Computed values

formula & case & theory & remark & harmonic free energy of adsorption at 10 Pa and 200 °C [eV] & harmonic free energy of adsorption at 10 Pa and 300 °C [eV] & harmonic free energy of adsorption at 10 Pa and 400 °C [eV] \\
\hline
AlH2(Me-amd) adsorbed on Al/Cu-terminated θ-CuAl2(101) & Me-amd: N,N'-dimethylacetamidinate & optB88-vdW//rev-vdW-DF2 & the same calculation in rev-vdW-DF2 missed its lab check on binding energies & -0.05 & 0.26 & 0.58 \\
cyclo[CH2CH2CH2CH2CHCH] adsorbed on Al/Ru-terminated RuAl(110) & - & rev-vdW-DF2 & this method missed its lab check on binding energies & -0.03 & 0.23 & 0.49 \\
Hacac adsorbed on Al/Cu-terminated η2-CuAl(001) (axes b < c < a) & Hacac: acetylacetone (enol) & r2SCAN+rVV10//rev-vdW-DF2 & the same calculation in rev-vdW-DF2 missed its lab check on binding energies & -1.05 & -0.74 & -0.43 \\
adsorbed C2H2 on Rh(100) & - & RPBE//rev-vdW-DF2 & the same calculation in rev-vdW-DF2 missed its lab check on binding energies & -1.33 & -1.07 & -0.82 \\
surface-bound AlCl2I on aluminum-terminated NiAl(100) & - & RPBE//rev-vdW-DF2 & the same calculation in rev-vdW-DF2 missed its lab check on binding energies; some starts fell apart, so it may be short-lived & -0.65 & -0.39 & -0.13 \\
surface-bound Al(C2H5)Cl2 on aluminum-terminated Ni2Al3(10-11) & - & r2SCAN+rVV10//rev-vdW-DF2 & the same calculation in rev-vdW-DF2 missed its lab check on binding energies & -1.16 & -0.89 & -0.62 \\